DFT results

formula; space group; system; theory; remark; mean distance from Si to 4 O neighbours (for the defect's Si) [Å]; mean distance from Li to 3 O neighbours (for the defect's Li) [Å]
wurtzite ZnO; P63mc; Li on Zn's site next to Si on Zn's site, charge +1, Cs symmetry; RPBE at r2SCAN's lattice; further local modes may be missing; 1.667; 1.903